crystal, space group, system, theory, remark, result, experiment
tetragonal CaPb2SnTe4, P4/mmm, (001)-plane biaxial strain: -1.2%, PBEsol, without LO-TO splitting, highest-frequency Γ mode without LO–TO splitting 166 cm⁻¹, -
wolframite-type InTaO4, -, "+1% [010] uniaxial strain, lateral dimensions fixed", r2SCAN, -, εs 17.3, -
monoclinic TaCoRh, C2/m, (001)-plane biaxial strain: -0.5%, HSE06, -, cell volume per atom 13.5 A^3/atom, -
Y3Ag2AuCu3In3, Imm2, -, PBEsol, -, bulk modulus 95 GPa, -
tetragonal MgLa2Y, P4mm, -, HSE06, -, minimum optical phonon frequency ω_min at the Γ point (imaginary modes negative) 64.44 cm⁻¹, -
cubic V, Fd-3m, -, r2SCAN, -, ρ 6.220 g/cm^3; average nearest-neighbor distance 2.574 Å; lattice constant a 6.885 Å; average distance from the V site to its first coordination shell 2.692 Å, "V (cubic, Im-3m): density = 6110 kg/m³ (298 K)"
hexagonal SrPdAg, P-6m2, -, WC, -, density of states N(E) averaged over approximately EF ± 0.2 eV 0.332 states/eV per atom; ⟨vF⟩ 8.185 10⁵ m/s, -
SrZn2, P6/mmm, -, PBEsol, -, theoretical bandgap 0.00 eV, -
orthorhombic BaGa2Te4, Cccm, -, PET-OMat-S (machine-learned potential), -, modulus of rigidity (Hill average) 11.01 GPa; Young's modulus (Voigt–Reuss–Hill average) 27.45 GPa; νH 0.246; longitudinal sound velocity vl (polycrystalline) 2.542 km s⁻¹; S-wave velocity of the polycrystalline material 1.475 km s⁻¹; ΘD (elastic) 146.4 K, -
delafossite CuAlO2, R-3m, "+3% biaxial strain in the (10-10) plane, other dimensions held", rigid-ion Morse (force field), -, total energy per atom referenced to zero strain 28.37 meV per atom; half-trace of the in-plane stress tensor (compression negative) 13.91 GPa, -
hexagonal Zr2N2Te, P63/mmc, P = 15 GPa, r2SCAN, -, minimum optical phonon frequency ω_min at the Γ point (imaginary modes negative) 85.61 cm⁻¹, -
cubic BaSr3Pd, Pm-3m, -, SCAN+rVV10, -, formation energy -0.28 eV atom⁻¹, -
cubic TaAuZn2, Fm-3m, -, MACE-MPA-0 (machine-learned potential), -, modulus of rigidity (Hill average) 38.11 GPa; Young's modulus (Voigt–Reuss–Hill average) 104.2 GPa; c11 152.9 GPa; c12 120.0 GPa; c44 66.19 GPa; νH 0.367, -
tetragonal Ca2RuRhGe2, P-4m2, -, PET-OMat-S (machine-learned potential), -, c44 30.01 GPa; νH 0.246; longitudinal sound velocity vl (polycrystalline) 4.499 km s⁻¹; S-wave velocity of the polycrystalline material 2.612 km s⁻¹; ΘD (elastic) 313.6 K, -
NbMo5PtAl, Pmm2, -, PBEsol, -, cell volume per atom 15.4 A^3/atom, -
Ba2CuAu, P63/mmc, -, PBEsol, -, density of states N(E) averaged over approximately EF ± 0.4 eV 0.762 states/eV per atom; modulus of rigidity (Hill average) 8.36 GPa; Young's modulus (Voigt–Reuss–Hill average) 21.95 GPa; c11 47.82 GPa; c12 21.55 GPa; c13 9.23 GPa, -
monoclinic NbMoNi4Si6, Pm, -, LDA, -, cell volume per atom 13.5 A^3/atom, -
antiperovskite Mn3PtN, Pm-3m, -, BEEF-vdW, not the ground state; without LO-TO splitting, highest-frequency Γ mode without LO–TO splitting 535 cm⁻¹, -
rhombohedral K2PbGeBr6, R3, -, HSE06, without LO-TO splitting, highest-frequency Γ mode without LO–TO splitting 178 cm⁻¹, -
A15 W3Si, -, -, r2SCAN, -, density of states N(E) averaged over approximately EF ± 0.4 eV 0.405 states/eV per atom; maximum phonon frequency at Γ (simulation cell) 331.4 cm⁻¹, -
Ti3TeSe5, P31m, -, rVV10, -, formation energy -1.01 eV atom⁻¹, -
rhombohedral LiCaRuGa3, R3m, (0001)-plane biaxial strain: +1.5%, r2SCAN, -, lattice constant a 5.525 Å; c-axis length 12.18 Å; ρ 5.529 g/cm^3; average nearest-neighbor distance 2.697 Å; distance from calcium to the closest atom in its first coordination shell 3.045 Å; distance from calcium to the furthest atom in its first coordination sphere 3.306 Å, -
monoclinic Cu2InGaO4, P2/m, -, PBEsol, -, cell volume per atom 12.3 A^3/atom, -
rhombohedral ordered Sn0.1Si0.9, R3m, -, r2SCAN, -, minimum optical phonon frequency ω_min at the Γ point (imaginary modes negative) 59.57 cm⁻¹; lattice thermal conductivity (κxx + κyy + κzz)/3 at 300 K 51.74 W m⁻¹ K⁻¹; lattice thermal conductivity perpendicular to the c axis at 300 K 67.62 W m⁻¹ K⁻¹; orientation-averaged phonon thermal conductivity at 300 K for isotopically pure material 56.65 W m⁻¹ K⁻¹, -